{"formula": "interface of CdSeTe (Te fraction 0.5625) with cadmium telluride on Cd₀.₉₃₇₅Mg₀.₀₆₂₅Te(001)", "xc": "HSE06 with spin–orbit coupling", "electron barrier from the first layer into the second [eV]": 0.341, "hole barrier from the first layer into the second [eV]": -0.137, "calculated first layer's gap [eV]": 1.06, "calculated second layer's gap [eV]": 1.27}
{"formula": "interface of KTa₀.₂₅Sb₀.₇₅O₃ with potassium niobate on SrTiO₃(001)", "xc": "a dielectric-dependent hybrid with spin–orbit coupling", "remark": "this method failed a lab check: barrier for electrons", "electron barrier from the first layer into the second [eV]": -0.0479}
{"formula": "interface of In₀.₁₈₇₅Al₀.₁₂₅Ga₀.₆₈₇₅As with AlGaAs (Al fraction 0.9375) on GaAs(001)", "xc": "HSE06 with spin–orbit coupling", "electron barrier from the first layer into the second [eV]": 0.187, "hole barrier from the first layer into the second [eV]": 0.552, "calculated first layer's gap [eV]": 1.23, "calculated second layer's gap [eV]": 1.97}
{"formula": "LaInO3/BaZrO3 on LaInO3(001)", "xc": "a dielectric-dependent hybrid with spin–orbit coupling", "remark": "this method failed a lab check: barrier for electrons", "electron barrier from the first layer into the second [eV]": -0.00355}
{"formula": "interface of ZnCdSe (Zn fraction 0.125) with HgMgS (Hg fraction 0.6875) on MgS₀.₃₁₂₅Se₀.₆₈₇₅(001)", "xc": "HSE06 with spin–orbit coupling", "electron barrier from the first layer into the second [eV]": -0.384, "hole barrier from the first layer into the second [eV]": 0.329, "calculated first layer's gap [eV]": 1.39, "calculated second layer's gap [eV]": 1.33}
{"formula": "interface of indium phosphide with In₀.₃₁₂₅Ga₀.₆₈₇₅As₀.₉₃₇₅P₀.₀₆₂₅ on In₀.₃₇₅Ga₀.₆₂₅As(001)", "xc": "HSE06 with spin–orbit coupling", "electron barrier from the first layer into the second [eV]": -0.206, "hole barrier from the first layer into the second [eV]": -0.415, "calculated first layer's gap [eV]": 1.40, "calculated second layer's gap [eV]": 0.782}
{"formula": "interface of In₀.₆₈₇₅Al₀.₃₁₂₅As₀.₈₇₅Sb₀.₁₂₅ with InAlAs (In fraction 0.9375) on In₀.₉₃₇₅Al₀.₀₆₂₅As(001)", "xc": "HSE06 with spin–orbit coupling", "electron barrier from the first layer into the second [eV]": -0.293, "hole barrier from the first layer into the second [eV]": 0.0573, "calculated first layer's gap [eV]": 0.668, "calculated second layer's gap [eV]": 0.433}
{"formula": "interface of AlGaAs (Al fraction 0.5) with AlAsP (P fraction 0.25) on GaAs(001)", "xc": "HSE06 with spin–orbit coupling", "electron barrier from the first layer into the second [eV]": -0.395, "hole barrier from the first layer into the second [eV]": 0.379, "calculated first layer's gap [eV]": 1.96, "calculated second layer's gap [eV]": 1.94}
{"formula": "interface of ZnCdSe (Zn fraction 0.0625) with CdMgSe (Cd fraction 0.5) on Zn₀.₁₂₅Cd₀.₈₇₅Se(001)", "xc": "HSE06 with spin–orbit coupling", "electron barrier from the first layer into the second [eV]": 0.543, "hole barrier from the first layer into the second [eV]": 0.385, "calculated first layer's gap [eV]": 1.41, "calculated second layer's gap [eV]": 2.34}
{"formula": "interface of germanium with SiGe (Ge fraction 0.96875) on Si₀.₅Ge₀.₅(110)", "xc": "HSE06 with spin–orbit coupling", "electron barrier from the first layer into the second [eV]": 0.0161, "hole barrier from the first layer into the second [eV]": 0.0329, "calculated first layer's gap [eV]": 0.548, "calculated second layer's gap [eV]": 0.597}
{"formula": "β-Al1.25Ga0.75O3/β-Al1.25In0.25Ga0.5O3 on β-Al0.5Ga1.5O3(001)", "xc": "a dielectric-dependent hybrid with spin–orbit coupling", "electron barrier from the first layer into the second [eV]": -0.489, "calculated first layer's gap [eV]": 6.49, "calculated second layer's gap [eV]": 6.00}
{"formula": "interface of indium arsenide with InGaAs (In fraction 0.625) on InAs(001)", "xc": "HSE06 with spin–orbit coupling", "electron barrier from the first layer into the second [eV]": 0.0333, "hole barrier from the first layer into the second [eV]": -0.136, "calculated first layer's gap [eV]": 0.300, "calculated second layer's gap [eV]": 0.197}
{"formula": "interface of InGaP (In fraction 0.5) with In₀.₁₂₅Al₀.₃₁₂₅Ga₀.₅₆₂₅P on GaAs(001)", "xc": "HSE06 with spin–orbit coupling", "electron barrier from the first layer into the second [eV]": -0.102, "hole barrier from the first layer into the second [eV]": 0.0287, "calculated first layer's gap [eV]": 1.94, "calculated second layer's gap [eV]": 1.87}
{"formula": "interface of SiGe (Ge fraction 0.21875) with SiSn (Sn fraction 0.0625) on Si₀.₅₆₂₅Ge₀.₄₃₇₅(001)", "xc": "HSE06 with spin–orbit coupling", "electron barrier from the first layer into the second [eV]": -0.0417, "hole barrier from the first layer into the second [eV]": 0.0257, "calculated first layer's gap [eV]": 0.911, "calculated second layer's gap [eV]": 0.895}
{"formula": "interface of SiGe (Ge fraction 0.96875) with germanium on Si(001)", "xc": "HSE06 with spin–orbit coupling", "electron barrier from the first layer into the second [eV]": 0.0176, "hole barrier from the first layer into the second [eV]": -0.0451, "calculated first layer's gap [eV]": 0.483, "calculated second layer's gap [eV]": 0.455}
{"formula": "Si/Si0.25Ge0.75 on Si(001)", "xc": "HSE06 with spin–orbit coupling", "electron barrier from the first layer into the second [eV]": 0.272, "hole barrier from the first layer into the second [eV]": -0.787, "calculated first layer's gap [eV]": 1.12, "calculated second layer's gap [eV]": 0.608}
{"formula": "interface of SiGe (Ge fraction 0.3125) with SiGe (Ge fraction 0.5) on Si(001)", "xc": "HSE06 with spin–orbit coupling", "electron barrier from the first layer into the second [eV]": 0.0781, "hole barrier from the first layer into the second [eV]": -0.193, "calculated first layer's gap [eV]": 0.896, "calculated second layer's gap [eV]": 0.781}
{"formula": "Zn0.375Cd0.625Se/Hg0.5625Zn0.125Cd0.1875Mg0.125Se on InP(001)", "xc": "HSE06 with spin–orbit coupling", "electron barrier from the first layer into the second [eV]": -0.718, "hole barrier from the first layer into the second [eV]": -0.257, "calculated first layer's gap [eV]": 1.62, "calculated second layer's gap [eV]": 0.643}
{"formula": "interface of gallium arsenide with In₀.₂₅Al₀.₃₁₂₅Ga₀.₄₃₇₅As₀.₃₇₅P₀.₆₂₅ on GaAs(001)", "xc": "HSE06 with spin–orbit coupling", "electron barrier from the first layer into the second [eV]": 0.288, "hole barrier from the first layer into the second [eV]": 0.409, "calculated first layer's gap [eV]": 1.30, "calculated second layer's gap [eV]": 2.00}
{"formula": "interface of GaAsSb (Sb fraction 0.125) with indium arsenide on InP(001)", "xc": "HSE06 with spin–orbit coupling", "electron barrier from the first layer into the second [eV]": -0.352, "hole barrier from the first layer into the second [eV]": 0.102, "calculated first layer's gap [eV]": 0.569, "calculated second layer's gap [eV]": 0.319}
{"formula": "interface of β-Al₁.₂₅In₀.₂₅Ga₀.₅O₃ with β-(Al₀.₆₂₅Ga₀.₃₇₅)₂O₃ on β-Al₀.₇₅In₀.₂₅GaO₃(010)", "xc": "a dielectric-dependent hybrid with spin–orbit coupling", "electron barrier from the first layer into the second [eV]": 0.537, "calculated first layer's gap [eV]": 5.93, "calculated second layer's gap [eV]": 6.40}
{"formula": "interface of InGaAs (In fraction 0.4375) with In₀.₂₅Al₀.₇₅As₀.₈₇₅P₀.₁₂₅ on InP(001)", "xc": "HSE06 with spin–orbit coupling", "electron barrier from the first layer into the second [eV]": 0.714, "hole barrier from the first layer into the second [eV]": 0.365, "calculated first layer's gap [eV]": 0.627, "calculated second layer's gap [eV]": 1.71}
{"formula": "interface of Ca₀.₅Pb₀.₅HfO₃ with potassium niobate on KNbO₃(001)", "xc": "a dielectric-dependent hybrid with spin–orbit coupling", "remark": "this method failed a lab check: barrier for electrons", "electron barrier from the first layer into the second [eV]": -2.41}
{"formula": "interface of cadmium selenide with Cd₀.₃₁₂₅Mg₀.₆₈₇₅S₀.₈₁₂₅Se₀.₀₆₂₅Te₀.₁₂₅ on InP(001)", "xc": "HSE06 with spin–orbit coupling", "electron barrier from the first layer into the second [eV]": 0.924, "hole barrier from the first layer into the second [eV]": 0.513, "calculated first layer's gap [eV]": 1.30, "calculated second layer's gap [eV]": 2.74}
{"formula": "interface of indium phosphide with Al₀.₅₆₂₅Ga₀.₄₃₇₅As₀.₆₂₅Sb₀.₃₇₅ on InP(001)", "xc": "HSE06 with spin–orbit coupling", "electron barrier from the first layer into the second [eV]": 0.625, "hole barrier from the first layer into the second [eV]": -0.578, "calculated first layer's gap [eV]": 1.38, "calculated second layer's gap [eV]": 1.43}
{"formula": "interface of YSc₀.₂₅In₀.₇₅O₃ with lead titanate on Sr₀.₅Pb₀.₅TiO₃(001)", "xc": "a dielectric-dependent hybrid with spin–orbit coupling", "remark": "this method failed a lab check: barrier for electrons", "electron barrier from the first layer into the second [eV]": -2.10}
{"formula": "Y0.5Bi0.5ScO3/KNb0.5Sb0.5O3 on K0.5Ag0.5NbO3(001)", "xc": "a dielectric-dependent hybrid with spin–orbit coupling", "remark": "this method failed a lab check: barrier for electrons", "electron barrier from the first layer into the second [eV]": -0.773}
{"formula": "Hg0.625Mg0.375Te/Cd0.9375Mg0.0625Te on CdTe(001)", "xc": "HSE06 with spin–orbit coupling", "electron barrier from the first layer into the second [eV]": 0.454, "hole barrier from the first layer into the second [eV]": 0.138, "calculated first layer's gap [eV]": 0.767, "calculated second layer's gap [eV]": 1.36}
{"formula": "interface of β-Al₀.₇₅In₀.₂₅GaO₃ with β-Ga₂O₃ on β-AlGaO₃(010)", "xc": "a dielectric-dependent hybrid with spin–orbit coupling", "electron barrier from the first layer into the second [eV]": -0.515, "calculated first layer's gap [eV]": 5.66, "calculated second layer's gap [eV]": 5.23}
{"formula": "interface of AlAsP (P fraction 0.1875) with AlGaAs (Al fraction 0.3125) on GaAs(110)", "xc": "HSE06 with spin–orbit coupling", "electron barrier from the first layer into the second [eV]": 0.214, "hole barrier from the first layer into the second [eV]": -0.482, "calculated first layer's gap [eV]": 1.99, "calculated second layer's gap [eV]": 1.72}
{"formula": "interface of LaGa₀.₇₅Sc₀.₂₅O₃ with K₀.₅Ag₀.₅Nb₀.₇₅Sb₀.₂₅O₃ on K₀.₅Ag₀.₅Nb₀.₇₅Sb₀.₂₅O₃(001)", "xc": "a dielectric-dependent hybrid with spin–orbit coupling", "remark": "this method failed a lab check: barrier for electrons", "electron barrier from the first layer into the second [eV]": -3.30}
{"formula": "interface of indium arsenide with indium phosphide on InAs₀.₅P₀.₅(110)", "xc": "HSE06 with spin–orbit coupling", "electron barrier from the first layer into the second [eV]": 0.326, "hole barrier from the first layer into the second [eV]": 0.446, "calculated first layer's gap [eV]": 0.359, "calculated second layer's gap [eV]": 1.13, "lab value": "the interface of InP with InAs: conduction band offset = 0.5 eV (InP's edge is the higher)"}